Relaxed structures from a DFT study of CH3CH2OH adsorbed on Ru(0001) precovered with 3.1 Me-amd per nm²

They can include metastable forms and reference structures, such as a clean host or a free molecule. Learned potentials proposed many of the starting structures, and made any amorphous part.

A slab (C22H51N10ORu100), relaxed in rev-vdW-DF2 with the first 50 atoms held:
184
Lattice="13.5531 0 0 -6.7765 11.7373 0 0 0 27.5" pbc="T T F"
Ru 0 1.565 6
Ru 2.711 1.565 6
Ru 5.421 1.565 6
Ru 8.132 1.565 6
Ru 10.842 1.565 6
Ru -1.355 3.912 6
Ru 1.355 3.912 6
Ru 4.066 3.912 6
Ru 6.777 3.912 6
Ru 9.487 3.912 6
Ru -2.711 6.26 6
Ru 0 6.26 6
Ru 2.711 6.26 6
Ru 5.421 6.26 6
Ru 8.132 6.26 6
Ru -4.066 8.607 6
Ru -1.355 8.607 6
Ru 1.355 8.607 6
Ru 4.066 8.607 6
Ru 6.776 8.607 6
Ru -5.421 10.955 6
Ru -2.711 10.955 6
Ru 0 10.955 6
Ru 2.711 10.955 6
Ru 5.421 10.955 6
Ru 1.355 0.782 8.138
Ru 4.066 0.782 8.138
Ru 6.777 0.782 8.138
Ru 9.487 0.782 8.138
Ru 12.198 0.782 8.138
Ru 0 3.13 8.138
Ru 2.711 3.13 8.138
Ru 5.421 3.13 8.138
Ru 8.132 3.13 8.138
Ru 10.843 3.13 8.138
Ru -1.355 5.477 8.138
Ru 1.355 5.477 8.138
Ru 4.066 5.477 8.138
Ru 6.777 5.477 8.138
Ru 9.487 5.477 8.138
Ru -2.711 7.825 8.138
Ru 0 7.825 8.138
Ru 2.711 7.825 8.138
Ru 5.421 7.825 8.138
Ru 8.132 7.825 8.138
Ru -4.066 10.172 8.138
Ru -1.355 10.172 8.138
Ru 1.355 10.172 8.138
Ru 4.066 10.172 8.138
Ru 6.777 10.172 8.138
Ru -0.003 1.555 10.262
Ru 2.713 1.576 10.293
Ru 5.42 1.566 10.282
Ru 8.131 1.563 10.264
Ru 10.841 1.558 10.268
Ru -1.362 3.902 10.264
Ru 1.35 3.913 10.274
Ru 4.067 3.896 10.275
Ru 6.771 3.916 10.276
Ru 9.488 3.911 10.266
Ru -2.728 6.273 10.266
Ru 0.011 6.26 10.271
Ru 2.697 6.261 10.269
Ru 5.427 6.262 10.266
Ru 8.132 6.264 10.273
Ru -4.067 8.607 10.293
Ru -1.362 8.605 10.275
Ru 1.348 8.6 10.265
Ru 4.069 8.608 10.275
Ru 6.78 8.608 10.279
Ru 5.414 10.947 10.282
Ru -5.423 10.951 10.276
Ru -2.713 10.964 10.287
Ru 0.001 10.955 10.267
Ru 2.717 10.95 10.284
Ru 1.35 0.782 12.305
Ru 6.804 0.776 12.303
Ru 12.207 0.793 12.302
Ru 8.155 3.149 12.307
Ru 10.812 3.135 12.306
Ru -1.386 5.44 12.287
Ru 9.476 5.446 12.317
Ru 4.105 5.511 12.296
Ru 6.781 5.477 12.315
Ru 2.691 7.8 12.309
Ru 5.398 7.793 12.314
Ru 1.348 10.142 12.302
Ru -4.059 10.196 12.319
Ru 4.064 0.819 12.412
Ru 9.488 0.769 12.412
Ru -0.027 3.104 12.385
Ru 5.44 3.124 12.403
Ru 2.642 3.171 12.367
Ru 1.382 5.453 12.379
Ru -2.661 7.833 12.381
Ru -0.019 7.809 12.369
Ru 8.124 7.824 12.41
Ru -1.327 10.172 12.384
Ru 4.031 10.16 12.401
Ru 6.8 10.164 12.404
N -1.403 7.708 14.218
N 2.006 4.417 14.257
H -1.782 5.599 14.276
H 3.967 5.252 14.362
N 9.567 0.576 14.513
N 3.992 1.126 14.497
N 5.46 2.929 14.498
N 0.018 3.246 14.472
N 8.001 7.959 14.501
N -1.059 9.991 14.461
N 7.041 10.076 14.489
N 3.69 10.167 14.479
H 6.337 0.248 14.601
H 0.063 0.409 14.584
H 7.096 4.219 14.63
H 9.033 6.144 14.634
H 4.696 8.332 14.632
H -4.033 11.188 14.632
H 11.859 2.07 14.682
H 9.094 2.603 14.693
C -1.415 6.429 14.934
C 0.986 3.931 15.041
C 3.067 5.098 15.002
C -1.073 8.788 15
C 4.657 2.082 15.156
C 4.048 8.979 15.247
C 7.51 9.016 15.158
C -0.427 11.069 15.212
C 3.149 11.194 15.15
C 6.662 11.269 15.232
C 3.136 0.249 15.284
C 9.091 1.695 15.319
C -1.082 2.752 15.292
C 6.292 3.836 15.281
H -0.42 6.155 15.312
C 8.539 6.869 15.304
H 2.756 6.098 15.353
H 0.625 10.827 15.433
H 3.155 8.377 15.51
H 5.59 11.273 15.486
H -1.739 3.577 15.623
H 2.268 0.792 15.699
H 8.054 1.541 15.674
H 5.733 4.717 15.655
H 7.747 6.32 15.849
H -2.138 6.427 15.768
H 3.426 4.499 15.855
H 9.292 7.219 16.035
H 6.77 3.336 16.143
H -3.103 11.497 16.119
H 9.738 1.889 16.193
H -0.73 2.201 16.184
H 4.596 9.22 16.175
H -0.951 11.29 16.159
H -6.3 11.42 16.15
H 0.372 8.083 16.419
C -0.63 8.551 16.422
C 0.974 4.196 16.531
H 9.837 4.656 16.641
C 2.944 11.066 16.65
C 4.517 2.181 16.663
C 7.488 8.987 16.674
H 1.432 5.163 16.772
H -0.049 4.203 16.925
H 2.598 10.057 16.909
H 8.981 0.044 17.025
H 3.485 1.975 16.974
H 4.793 3.172 17.037
H -1.304 7.864 16.952
H 7.201 7.99 17.033
H -0.565 9.482 16.993
H 1.542 3.42 17.075
H -5.068 9.21 17.093
H 6.776 9.707 17.089
H 5.159 1.441 17.174
H 3.887 11.238 17.199
C 9.984 4.54 17.726
H 10.277 3.488 17.905
O -2.482 5.42 18.058
H 7.889 4.212 18.157
H 8.408 5.913 18.294
C 8.708 4.873 18.48
H -2.347 5.378 19.019
H 8.842 4.736 19.565

A slab (C22H51N10ORu100), relaxed in rev-vdW-DF2 with the first 50 atoms held:
184
Lattice="13.5531 0 0 -6.7765 11.7373 0 0 0 27.5" pbc="T T F"
Ru 0 1.565 6
Ru 2.711 1.565 6
Ru 5.421 1.565 6
Ru 8.132 1.565 6
Ru 10.842 1.565 6
Ru -1.355 3.912 6
Ru 1.355 3.912 6
Ru 4.066 3.912 6
Ru 6.777 3.912 6
Ru 9.487 3.912 6
Ru -2.711 6.26 6
Ru 0 6.26 6
Ru 2.711 6.26 6
Ru 5.421 6.26 6
Ru 8.132 6.26 6
Ru -4.066 8.607 6
Ru -1.355 8.607 6
Ru 1.355 8.607 6
Ru 4.066 8.607 6
Ru 6.776 8.607 6
Ru -5.421 10.955 6
Ru -2.711 10.955 6
Ru 0 10.955 6
Ru 2.711 10.955 6
Ru 5.421 10.955 6
Ru 1.355 0.782 8.138
Ru 4.066 0.782 8.138
Ru 6.777 0.782 8.138
Ru 9.487 0.782 8.138
Ru 12.198 0.782 8.138
Ru 0 3.13 8.138
Ru 2.711 3.13 8.138
Ru 5.421 3.13 8.138
Ru 8.132 3.13 8.138
Ru 10.843 3.13 8.138
Ru -1.355 5.477 8.138
Ru 1.355 5.477 8.138
Ru 4.066 5.477 8.138
Ru 6.777 5.477 8.138
Ru 9.487 5.477 8.138
Ru -2.711 7.825 8.138
Ru 0 7.825 8.138
Ru 2.711 7.825 8.138
Ru 5.421 7.825 8.138
Ru 8.132 7.825 8.138
Ru -4.066 10.172 8.138
Ru -1.355 10.172 8.138
Ru 1.355 10.172 8.138
Ru 4.066 10.172 8.138
Ru 6.777 10.172 8.138
Ru 0 1.555 10.262
Ru 2.715 1.575 10.291
Ru 5.418 1.568 10.283
Ru 8.131 1.564 10.265
Ru 10.839 1.56 10.268
Ru -1.363 3.903 10.263
Ru 1.35 3.912 10.274
Ru 4.066 3.896 10.273
Ru 6.773 3.914 10.278
Ru 9.486 3.911 10.268
Ru -2.728 6.273 10.268
Ru 0.012 6.259 10.271
Ru 2.696 6.262 10.268
Ru 5.427 6.264 10.267
Ru 8.132 6.266 10.275
Ru -4.068 8.604 10.3
Ru -1.363 8.605 10.276
Ru 1.349 8.6 10.264
Ru 4.068 8.607 10.274
Ru 6.777 8.607 10.279
Ru 5.414 10.948 10.279
Ru -5.422 10.954 10.275
Ru -2.711 10.963 10.288
Ru -0.001 10.955 10.265
Ru 2.716 10.953 10.282
Ru 1.35 0.785 12.306
Ru 6.805 0.776 12.302
Ru 12.21 0.793 12.3
Ru 8.153 3.149 12.311
Ru 10.809 3.139 12.306
Ru -1.386 5.439 12.287
Ru 9.474 5.448 12.321
Ru 4.102 5.514 12.292
Ru 6.784 5.476 12.319
Ru 2.691 7.799 12.31
Ru 5.396 7.793 12.318
Ru 1.35 10.142 12.298
Ru -4.057 10.197 12.318
Ru 4.067 0.818 12.412
Ru 9.488 0.771 12.412
Ru -0.03 3.108 12.385
Ru 5.439 3.126 12.404
Ru 2.64 3.168 12.368
Ru 1.383 5.451 12.378
Ru -2.658 7.832 12.387
Ru -0.015 7.806 12.364
Ru 8.12 7.832 12.417
Ru -1.325 10.17 12.387
Ru 4.027 10.162 12.393
Ru 6.797 10.169 12.391
N -1.376 7.696 14.226
N 2.013 4.391 14.252
H -1.797 5.601 14.288
H 3.956 5.265 14.355
N 9.592 0.588 14.514
N 4.021 1.108 14.502
N 5.425 2.963 14.5
N 0.004 3.256 14.473
N 8.03 8.034 14.507
N -1.007 9.977 14.461
N 6.991 10.112 14.47
N 3.717 10.183 14.469
H 12.498 0.02 14.598
H 6.375 0.238 14.593
H 11.758 2.217 14.64
H 4.796 8.396 14.619
H -4.235 11.377 14.585
H 9.093 2.607 14.691
H 6.375 4.824 14.652
H 8.775 6.087 14.708
C -1.364 6.411 14.931
C 1.004 3.891 15.043
C 3.071 5.067 15.003
C -0.99 8.769 14.991
C 7.634 9.146 15.139
C 3.183 11.207 15.149
C 4.732 2.029 15.164
H -0.352 6.11 15.24
C 4.101 9.002 15.228
C -0.346 11.052 15.192
C 6.507 11.274 15.201
C 3.196 0.192 15.28
C 9.11 1.703 15.321
C -1.113 2.79 15.287
C 6.184 3.934 15.28
C 8.64 6.99 15.326
H 0.719 10.823 15.35
H 0.52 0.29 15.369
H 2.738 6.047 15.391
H 3.224 8.359 15.45
H 7.172 3.552 15.59
H 8.079 1.534 15.687
H -1.69 3.633 15.71
H -3.914 7.293 15.692
H 3.456 4.448 15.829
H -2.038 6.41 15.809
H -2.987 11.172 15.827
H 2.547 0.723 16.002
H -0.79 2.131 16.113
H 9.759 1.915 16.191
H 5.653 4.273 16.186
H 5.4 6.635 16.177
H 8.013 6.722 16.195
H 4.619 9.241 16.172
H 6.056 11.008 16.174
H -0.82 11.257 16.169
H 0.509 7.976 16.301
C -0.452 8.517 16.378
C 1.065 4.079 16.541
C 7.943 9.303 16.613
C 2.994 11.078 16.649
C 4.801 2.004 16.68
H 1.377 5.099 16.807
H -4.586 8.962 16.822
H -0.275 9.443 16.93
H 2.66 10.065 16.913
H -5.686 10.344 16.94
H 9.027 0.049 17.03
H 5.839 2.137 17.018
H 1.801 3.389 16.991
H 0.097 3.886 17.013
H -1.132 7.888 16.97
H 4.428 1.064 17.095
H 4.214 2.823 17.131
O 5.604 6.833 17.109
H 7.261 8.689 17.224
H 3.939 11.261 17.19
H 3.571 7.137 17.503
H 4.198 5.522 17.938
C 4.447 6.602 17.916
C 4.753 7.097 19.315
H 4.97 8.175 19.302
H 5.629 6.574 19.724
H 3.898 6.92 19.982

A slab (C22H51N10ORu100), relaxed in rev-vdW-DF2 with the first 50 atoms held:
184
Lattice="13.5531 0 0 -6.7765 11.7373 0 0 0 27.5" pbc="T T F"
Ru 0 1.565 6
Ru 2.711 1.565 6
Ru 5.421 1.565 6
Ru 8.132 1.565 6
Ru 10.842 1.565 6
Ru -1.355 3.912 6
Ru 1.355 3.912 6
Ru 4.066 3.912 6
Ru 6.777 3.912 6
Ru 9.487 3.912 6
Ru -2.711 6.26 6
Ru 0 6.26 6
Ru 2.711 6.26 6
Ru 5.421 6.26 6
Ru 8.132 6.26 6
Ru -4.066 8.607 6
Ru -1.355 8.607 6
Ru 1.355 8.607 6
Ru 4.066 8.607 6
Ru 6.776 8.607 6
Ru -5.421 10.955 6
Ru -2.711 10.955 6
Ru 0 10.955 6
Ru 2.711 10.955 6
Ru 5.421 10.955 6
Ru 1.355 0.782 8.138
Ru 4.066 0.782 8.138
Ru 6.777 0.782 8.138
Ru 9.487 0.782 8.138
Ru 12.198 0.782 8.138
Ru 0 3.13 8.138
Ru 2.711 3.13 8.138
Ru 5.421 3.13 8.138
Ru 8.132 3.13 8.138
Ru 10.843 3.13 8.138
Ru -1.355 5.477 8.138
Ru 1.355 5.477 8.138
Ru 4.066 5.477 8.138
Ru 6.777 5.477 8.138
Ru 9.487 5.477 8.138
Ru -2.711 7.825 8.138
Ru 0 7.825 8.138
Ru 2.711 7.825 8.138
Ru 5.421 7.825 8.138
Ru 8.132 7.825 8.138
Ru -4.066 10.172 8.138
Ru -1.355 10.172 8.138
Ru 1.355 10.172 8.138
Ru 4.066 10.172 8.138
Ru 6.777 10.172 8.138
Ru 0 1.555 10.262
Ru 2.715 1.575 10.292
Ru 5.418 1.568 10.283
Ru 8.131 1.564 10.265
Ru 10.839 1.56 10.268
Ru -1.363 3.903 10.263
Ru 1.35 3.912 10.274
Ru 4.066 3.896 10.273
Ru 6.773 3.914 10.278
Ru 9.486 3.911 10.268
Ru -2.728 6.273 10.268
Ru 0.012 6.259 10.271
Ru 2.696 6.262 10.268
Ru 5.427 6.264 10.267
Ru 8.132 6.266 10.275
Ru -4.069 8.604 10.3
Ru -1.363 8.605 10.276
Ru 1.349 8.6 10.264
Ru 4.068 8.607 10.274
Ru 6.777 8.607 10.279
Ru 5.414 10.948 10.279
Ru -5.422 10.954 10.275
Ru -2.711 10.963 10.288
Ru -0.001 10.955 10.265
Ru 2.716 10.953 10.282
Ru 1.35 0.785 12.306
Ru 6.805 0.776 12.302
Ru 12.21 0.793 12.3
Ru 8.152 3.149 12.311
Ru 10.809 3.139 12.306
Ru -1.386 5.439 12.287
Ru 9.474 5.448 12.321
Ru 4.102 5.514 12.292
Ru 6.784 5.476 12.319
Ru 2.691 7.799 12.31
Ru 5.396 7.793 12.318
Ru 1.349 10.142 12.299
Ru -4.057 10.197 12.318
Ru 4.067 0.817 12.412
Ru 9.488 0.772 12.412
Ru -0.03 3.108 12.385
Ru 5.438 3.126 12.404
Ru 2.64 3.168 12.368
Ru 1.383 5.451 12.378
Ru -2.658 7.832 12.387
Ru -0.016 7.806 12.365
Ru 8.119 7.832 12.418
Ru -1.325 10.17 12.387
Ru 4.027 10.162 12.393
Ru 6.797 10.169 12.391
N -1.377 7.696 14.227
N 2.012 4.391 14.252
H -1.794 5.601 14.287
H 3.955 5.264 14.355
N 9.592 0.589 14.513
N 4.02 1.108 14.502
N 5.424 2.964 14.5
N 0.004 3.256 14.473
N 8.026 8.032 14.507
N -1.008 9.977 14.461
N 6.99 10.112 14.47
N 3.716 10.184 14.47
H 12.499 0.022 14.597
H 6.377 0.238 14.592
H 11.759 2.215 14.641
H 4.795 8.397 14.621
H -4.235 11.376 14.585
H 9.092 2.608 14.691
H 6.37 4.826 14.653
H 8.766 6.083 14.709
C -1.365 6.412 14.931
C 1.003 3.892 15.043
C 3.07 5.068 15.002
C -0.992 8.77 14.991
C 7.63 9.145 15.14
C 3.183 11.208 15.149
C 4.731 2.029 15.164
H -0.354 6.113 15.244
C 4.1 9.002 15.229
C -0.346 11.053 15.192
C 6.507 11.274 15.201
C 3.196 0.192 15.28
C 9.109 1.704 15.321
C -1.114 2.79 15.287
C 6.182 3.936 15.281
C 8.631 6.986 15.327
H 0.52 0.289 15.37
H 2.737 6.048 15.388
H 0.718 10.822 15.35
H 3.222 8.361 15.451
H 7.171 3.555 15.588
H 8.078 1.535 15.687
H -1.692 3.633 15.708
H -3.924 7.286 15.697
H 3.454 4.45 15.83
H -2.042 6.41 15.807
H -2.988 11.172 15.828
H 2.547 0.722 16.001
H -0.79 2.133 16.114
H 9.759 1.916 16.19
H 5.652 4.272 16.188
H 5.389 6.621 16.191
H 8.001 6.719 16.194
H 4.617 9.242 16.173
H 6.054 11.008 16.173
H -0.821 11.258 16.168
H 0.52 7.996 16.298
C -0.452 8.519 16.377
C 1.062 4.082 16.541
C 7.935 9.3 16.615
C 2.994 11.081 16.649
C 4.799 2.004 16.68
H 1.377 5.101 16.805
H -4.597 8.952 16.828
H -0.291 9.445 16.935
H 2.662 10.067 16.914
H -5.689 10.342 16.941
H 9.026 0.05 17.03
H 5.837 2.138 17.019
H 1.794 3.39 16.993
H 0.092 3.895 17.012
H -1.12 7.875 16.965
H 4.426 1.064 17.095
H 4.211 2.823 17.131
O 5.582 6.837 17.122
H 7.246 8.69 17.224
H 3.939 11.264 17.19
H 3.539 7.108 17.487
C 4.422 6.601 17.922
H 4.194 5.517 17.966
C 4.701 7.136 19.311
H 4.893 8.218 19.276
H 5.585 6.643 19.743
H 3.843 6.955 19.974

A slab (C22H51N10ORu100), relaxed in rev-vdW-DF2 with the first 50 atoms held:
184
Lattice="13.5531 0 0 -6.7765 11.7373 0 0 0 27.5" pbc="T T F"
Ru 0 1.565 6
Ru 2.711 1.565 6
Ru 5.421 1.565 6
Ru 8.132 1.565 6
Ru 10.842 1.565 6
Ru -1.355 3.912 6
Ru 1.355 3.912 6
Ru 4.066 3.912 6
Ru 6.777 3.912 6
Ru 9.487 3.912 6
Ru -2.711 6.26 6
Ru 0 6.26 6
Ru 2.711 6.26 6
Ru 5.421 6.26 6
Ru 8.132 6.26 6
Ru -4.066 8.607 6
Ru -1.355 8.607 6
Ru 1.355 8.607 6
Ru 4.066 8.607 6
Ru 6.776 8.607 6
Ru -5.421 10.955 6
Ru -2.711 10.955 6
Ru 0 10.955 6
Ru 2.711 10.955 6
Ru 5.421 10.955 6
Ru 1.355 0.782 8.138
Ru 4.066 0.782 8.138
Ru 6.777 0.782 8.138
Ru 9.487 0.782 8.138
Ru 12.198 0.782 8.138
Ru 0 3.13 8.138
Ru 2.711 3.13 8.138
Ru 5.421 3.13 8.138
Ru 8.132 3.13 8.138
Ru 10.843 3.13 8.138
Ru -1.355 5.477 8.138
Ru 1.355 5.477 8.138
Ru 4.066 5.477 8.138
Ru 6.777 5.477 8.138
Ru 9.487 5.477 8.138
Ru -2.711 7.825 8.138
Ru 0 7.825 8.138
Ru 2.711 7.825 8.138
Ru 5.421 7.825 8.138
Ru 8.132 7.825 8.138
Ru -4.066 10.172 8.138
Ru -1.355 10.172 8.138
Ru 1.355 10.172 8.138
Ru 4.066 10.172 8.138
Ru 6.777 10.172 8.138
Ru 0 1.556 10.262
Ru 2.714 1.575 10.293
Ru 5.42 1.567 10.283
Ru 8.132 1.563 10.265
Ru 10.84 1.56 10.269
Ru -1.362 3.902 10.265
Ru 1.35 3.912 10.274
Ru 4.067 3.896 10.274
Ru 6.771 3.916 10.277
Ru 9.488 3.912 10.268
Ru -2.728 6.273 10.267
Ru 0.012 6.26 10.271
Ru 2.697 6.261 10.269
Ru 5.428 6.263 10.267
Ru 8.133 6.266 10.274
Ru -4.069 8.604 10.296
Ru -1.363 8.605 10.276
Ru 1.348 8.6 10.264
Ru 4.067 8.607 10.273
Ru 6.777 8.606 10.278
Ru 5.413 10.949 10.279
Ru -5.421 10.954 10.274
Ru -2.712 10.965 10.287
Ru 0 10.956 10.266
Ru 2.716 10.951 10.282
Ru 1.351 0.783 12.307
Ru 6.805 0.776 12.303
Ru 12.209 0.793 12.301
Ru 8.155 3.149 12.308
Ru 10.809 3.139 12.308
Ru -1.386 5.44 12.289
Ru 9.474 5.447 12.321
Ru 4.104 5.511 12.295
Ru 6.784 5.479 12.317
Ru 2.69 7.799 12.309
Ru 5.396 7.792 12.315
Ru 1.347 10.141 12.299
Ru -4.058 10.197 12.316
Ru 4.066 0.818 12.415
Ru 9.489 0.765 12.411
Ru -0.027 3.106 12.387
Ru 5.44 3.124 12.404
Ru 2.643 3.169 12.368
Ru 1.384 5.452 12.378
Ru -2.66 7.832 12.384
Ru -0.019 7.808 12.367
Ru 8.118 7.834 12.415
Ru -1.327 10.171 12.385
Ru 4.027 10.155 12.395
Ru 6.795 10.171 12.386
N -1.392 7.7 14.219
N 2.019 4.407 14.251
H -1.794 5.596 14.274
H 3.973 5.266 14.355
N 9.578 0.555 14.512
N 4.009 1.113 14.506
N 5.463 2.93 14.5
N 0.016 3.26 14.474
N 8.014 8.042 14.503
N -1.039 9.983 14.461
N 3.707 10.149 14.476
N 6.962 10.114 14.465
H 12.464 0.019 14.579
H 6.346 0.243 14.601
H 7.083 4.242 14.625
H 4.739 8.326 14.623
H -4.014 11.175 14.632
H 11.778 2.208 14.656
H 9.077 2.57 14.692
H 8.778 6.106 14.69
C -1.39 6.416 14.926
C 1.004 3.917 15.041
C 3.079 5.089 14.997
C -1.039 8.777 14.995
C 7.589 9.142 15.137
C 4.679 2.069 15.163
C 4.081 8.963 15.239
C -0.388 11.058 15.201
C 3.168 11.172 15.151
C 6.471 11.275 15.188
C 3.196 0.201 15.299
C 9.092 1.663 15.322
C -1.095 2.792 15.295
C 6.289 3.847 15.281
H -0.383 6.127 15.262
C 8.582 6.983 15.329
H 0.482 0.293 15.356
H 2.758 6.078 15.367
H 0.673 10.822 15.38
H 3.196 8.348 15.5
H 8.059 1.499 15.684
H -1.67 3.636 15.717
H 5.723 4.72 15.662
H 2.356 0.723 15.795
H 3.453 4.481 15.837
H -2.089 6.4 15.781
H -4.011 7.277 15.788
H -0.76 2.142 16.124
H 6.777 3.352 16.139
H 7.896 6.668 16.138
H -3 11.409 16.077
H 9.744 1.859 16.194
H 4.629 9.206 16.167
H 6.013 11.015 16.16
H -0.878 11.265 16.17
H 9.618 4.285 16.361
H 0.426 8.023 16.369
C -0.556 8.53 16.402
C 1.036 4.149 16.534
C 7.841 9.278 16.625
C 4.577 2.15 16.674
C 2.972 11.05 16.651
H 1.377 5.165 16.774
H -4.721 8.882 16.886
H 2.659 10.032 16.92
H 8.988 0.006 17.025
H 3.576 1.864 17.021
H 4.791 3.158 17.045
H 1.735 3.451 17.026
H 0.048 4.009 16.984
H -1.241 7.874 16.956
H -0.437 9.459 16.968
H -5.752 10.322 16.952
O 10.028 4.744 17.118
H 5.293 1.462 17.159
H 7.101 8.708 17.214
H 3.911 11.256 17.195
H 8.191 2.838 17.96
H 10.712 2.954 17.964
C 10.101 3.841 18.224
C 8.733 3.409 18.73
H 8.126 4.286 18.997
H 10.644 4.391 19.007
H 8.834 2.767 19.618

A slab (C22H51N10ORu100), relaxed in rev-vdW-DF2 with the first 50 atoms held:
184
Lattice="13.5531 0 0 -6.7765 11.7373 0 0 0 27.5" pbc="T T F"
Ru 0 1.565 6
Ru 2.711 1.565 6
Ru 5.421 1.565 6
Ru 8.132 1.565 6
Ru 10.842 1.565 6
Ru -1.355 3.912 6
Ru 1.355 3.912 6
Ru 4.066 3.912 6
Ru 6.777 3.912 6
Ru 9.487 3.912 6
Ru -2.711 6.26 6
Ru 0 6.26 6
Ru 2.711 6.26 6
Ru 5.421 6.26 6
Ru 8.132 6.26 6
Ru -4.066 8.607 6
Ru -1.355 8.607 6
Ru 1.355 8.607 6
Ru 4.066 8.607 6
Ru 6.776 8.607 6
Ru -5.421 10.955 6
Ru -2.711 10.955 6
Ru 0 10.955 6
Ru 2.711 10.955 6
Ru 5.421 10.955 6
Ru 1.355 0.782 8.138
Ru 4.066 0.782 8.138
Ru 6.777 0.782 8.138
Ru 9.487 0.782 8.138
Ru 12.198 0.782 8.138
Ru 0 3.13 8.138
Ru 2.711 3.13 8.138
Ru 5.421 3.13 8.138
Ru 8.132 3.13 8.138
Ru 10.843 3.13 8.138
Ru -1.355 5.477 8.138
Ru 1.355 5.477 8.138
Ru 4.066 5.477 8.138
Ru 6.777 5.477 8.138
Ru 9.487 5.477 8.138
Ru -2.711 7.825 8.138
Ru 0 7.825 8.138
Ru 2.711 7.825 8.138
Ru 5.421 7.825 8.138
Ru 8.132 7.825 8.138
Ru -4.066 10.172 8.138
Ru -1.355 10.172 8.138
Ru 1.355 10.172 8.138
Ru 4.066 10.172 8.138
Ru 6.777 10.172 8.138
Ru 2.715 1.547 10.275
Ru 0.004 1.572 10.265
Ru 5.409 1.575 10.265
Ru 8.133 1.573 10.267
Ru 10.851 1.572 10.271
Ru -1.361 3.905 10.29
Ru 1.351 3.911 10.273
Ru 4.072 3.914 10.269
Ru 6.785 3.912 10.29
Ru 9.487 3.911 10.259
Ru 2.711 6.248 10.266
Ru -2.703 6.262 10.256
Ru -0.003 6.254 10.293
Ru 5.418 6.254 10.3
Ru 8.114 6.257 10.265
Ru -4.071 8.604 10.259
Ru -1.35 8.617 10.284
Ru 1.347 8.609 10.289
Ru 4.073 8.609 10.266
Ru 6.77 8.602 10.266
Ru 0.012 10.935 10.276
Ru 2.705 10.948 10.282
Ru 5.415 10.949 10.262
Ru -5.429 10.957 10.265
Ru -2.71 10.953 10.274
Ru 9.511 0.746 12.296
Ru 1.31 0.773 12.313
Ru 6.802 0.807 12.285
Ru 12.22 0.78 12.331
Ru -0.026 3.114 12.336
Ru 5.433 3.098 12.311
Ru -1.353 5.454 12.326
Ru 9.482 5.508 12.346
Ru -2.715 7.833 12.294
Ru 2.729 7.838 12.289
Ru 8.129 7.848 12.29
Ru 4.088 10.196 12.312
Ru 6.755 10.196 12.308
Ru 4.103 0.74 12.36
Ru 2.704 3.086 12.368
Ru 8.198 3.137 12.37
Ru 10.821 3.121 12.4
Ru 1.38 5.455 12.375
Ru 3.995 5.466 12.369
Ru 6.728 5.475 12.397
Ru -0.027 7.82 12.395
Ru 5.448 7.829 12.423
Ru 1.365 10.126 12.443
Ru -4.082 10.162 12.386
Ru -1.397 10.213 12.357
N 9.466 3.162 14.243
N 2.689 5.465 14.238
N -1.942 11.415 14.241
H 6.753 0.647 14.291
H 2.836 7.602 14.327
H 9.216 1.076 14.35
N 9.498 5.459 14.418
N 2.62 3.164 14.452
H 6.572 3.376 14.499
N 6.279 5.447 14.461
N 5.688 7.693 14.528
N -0.134 7.967 14.486
N 1.327 9.782 14.545
N -3.933 10.263 14.474
H 2.326 1.111 14.635
H -1.334 6.245 14.557
H 7.826 9.248 14.697
H 5.351 9.75 14.686
H -0.967 2.408 14.818
H 8.352 7.122 14.85
H -3.461 7.439 14.798
H 3.084 10.879 14.787
C 5.91 0.355 14.966
C 9.362 1.937 15.03
C 2.586 4.343 15.028
C 9.6 4.297 15.016
C 2.713 6.716 14.992
C -2.905 10.853 15.044
C 9.336 6.704 15.128
C 6.306 4.188 15.199
C 5.965 6.547 15.16
C 0.528 8.905 15.171
C 2.445 1.988 15.289
C -0.841 6.949 15.252
C 5.38 8.865 15.341
C -5.007 9.785 15.328
H -0.052 0.408 15.353
H 5.565 1.287 15.448
C 2.252 10.512 15.405
H 10.256 1.734 15.636
H 5.318 3.947 15.639
H 1.784 6.873 15.551
H 11.773 0.334 15.7
H 8.466 1.953 15.683
H 3.569 6.763 15.681
H -0.386 11.438 15.709
O -0.925 2.247 15.8
H 4.392 8.777 15.825
H -5.537 10.625 15.809
H 3.331 1.822 15.93
H 1.55 2.076 15.925
H -0.158 6.348 15.885
H -1.629 7.367 15.903
H 1.785 11.383 15.903
C 12.714 0.835 16.003
H 7.057 4.179 16.011
H -4.653 9.104 16.122
H 6.128 9.055 16.131
H 9.372 6.611 16.227
H 2.679 9.872 16.196
C 9.935 4.15 16.478
C 2.365 4.43 16.521
H 10.822 3.501 16.566
C -2.832 10.906 16.553
H 1.319 4.155 16.747
C 5.937 6.449 16.673
C 0.407 8.946 16.684
H 10.175 5.111 16.943
H 2.557 5.422 16.936
H -2.032 11.547 16.929
H 5.262 5.644 17
H -0.589 8.626 17.009
H -2.676 9.893 16.963
H -3.783 11.27 16.968
H 3.004 3.709 17.051
H 9.12 3.681 17.052
H 6.939 6.194 17.06
H 0.587 9.953 17.079
H 5.613 7.375 17.155
H 1.135 8.271 17.169
C 12.996 0.578 17.471
H 6.265 11.233 17.671
H 0.401 1.029 17.775
H 12.203 1.011 18.1
